Simulation summary

formula	space group	functional	result
Ca2MgRh4Sb3	P-4m2, #115	r2SCAN	Ca-site V_zz 1.06 ×10²¹ V/m²; quadrupole asymmetry parameter for calcium 0.13; magnitude of e²qQ/h at the Ca site 1.05 MHz; highest Ca NQR frequency 0.225 MHz; Mg-site V_zz 0.25 ×10²¹ V/m²; quadrupole asymmetry parameter for magnesium 0.00
Cs2TcOBr5	I4mm, #107	r²SCAN+rVV10	Cs-site V_zz 5.96 ×10²¹ V/m²; quadrupole asymmetry parameter for cesium 0.01; magnitude of e²qQ/h at the Cs site 0.495 MHz; highest Cs NQR frequency 0.106 MHz; Tc-site V_zz 21.1 ×10²¹ V/m²; quadrupole asymmetry parameter for technetium 0.00
NbZnGaAl	I-4m2, #119	r2SCAN	Nb-site V_zz -5.34 ×10²¹ V/m²; quadrupole asymmetry parameter for niobium 0.00; magnitude of e²qQ/h at the Nb site 41.3 MHz; highest Nb NQR frequency 6.88 MHz; Zn-site V_zz -2.28 ×10²¹ V/m²; quadrupole asymmetry parameter for zinc 0.00
Fr2KMo3F12	R-3m, #166	r²SCAN+U	Mo-site V_zz -11.2 ×10²¹ V/m²; quadrupole asymmetry parameter for molybdenum 0.26; magnitude of e²qQ/h at the Mo site 5.98 MHz; highest Mo NQR frequency 1.77 MHz
lepidocrocite (ferric oxyhydroxide)	Cmcm, #63	r²SCAN+U	Fe-site V_zz -2.76 ×10²¹ V/m²; quadrupole asymmetry parameter for iron 0.77; H-site V_zz 0.35 ×10²¹ V/m²; quadrupole asymmetry parameter for hydrogen 0.17; magnitude of e²qQ/h at the H site 0.024 MHz; highest H NQR frequency 0.019 MHz
Sr2Pt3ZnAl4	P-4m2	r2SCAN	Sr-site V_zz 3.01 ×10²¹ V/m²; quadrupole asymmetry parameter for strontium 0.30; magnitude of e²qQ/h at the Sr site 22.2 MHz; highest Sr NQR frequency 3.67 MHz; Zn-site V_zz -0.09 ×10²¹ V/m²; quadrupole asymmetry parameter for zinc 0.00
Mg2Ag7Sn2Sb	Cmmm, #65	r2SCAN	Sb-site V_zz -4.97 ×10²¹ V/m²; quadrupole asymmetry parameter for antimony 0.34; magnitude of e²qQ/h at the Sb site 65.3 MHz; highest Sb NQR frequency 19.2 MHz
Y2NiPd	P21/m	r2SCAN	Ni-site V_zz -2.46 ×10²¹ V/m²; quadrupole asymmetry parameter for nickel 0.85; magnitude of e²qQ/h at the Ni site 9.65 MHz; highest Ni NQR frequency 5.37 MHz; Pd-site V_zz -7.27 ×10²¹ V/m²; quadrupole asymmetry parameter for palladium 0.25
PbB2S4	Cccm, #66	r2SCAN	Pb-site V_zz 10.8 ×10²¹ V/m²; quadrupole asymmetry parameter for lead 0.22; B-site V_zz -0.076 ×10²¹ V/m²; quadrupole asymmetry parameter for boron 0.31; magnitude of e²qQ/h at the B site 0.074 MHz; highest B NQR frequency 0.038 MHz
Li4FeW2SbO12	P1, #1	r²SCAN+U	Fe-site V_zz 2.29 ×10²¹ V/m²; quadrupole asymmetry parameter for iron 0.41; Sb-site V_zz -2.78 ×10²¹ V/m²; quadrupole asymmetry parameter for antimony 0.35; magnitude of e²qQ/h at the Sb site 36.5 MHz; highest Sb NQR frequency 10.7 MHz
ScPd	Pnma, #62	r2SCAN	Sc-site V_zz 2.88 ×10²¹ V/m²; quadrupole asymmetry parameter for scandium 0.36; magnitude of e²qQ/h at the Sc site 15.3 MHz; highest Sc NQR frequency 3.24 MHz; Pd-site V_zz -7.94 ×10²¹ V/m²; quadrupole asymmetry parameter for palladium 0.41
Tl2MnZr2Te6	C2/m, #12	r²SCAN+rVV10	Tl-site V_zz -6.00 ×10²¹ V/m²; quadrupole asymmetry parameter for thallium 0.70; Mn-site V_zz -1.00 ×10²¹ V/m²; quadrupole asymmetry parameter for manganese 0.57; magnitude of e²qQ/h at the Mn site 8.00 MHz; highest Mn NQR frequency 2.27 MHz